First-principles data

At the RPBE level, the point defect B_i in niobium disilicide [P6_222] (remark: not checked against measurements) shows a formation energy relative to the most stable B site in the extreme Si-rich limit, where a native defect has zero formation energy of 0.37 eV.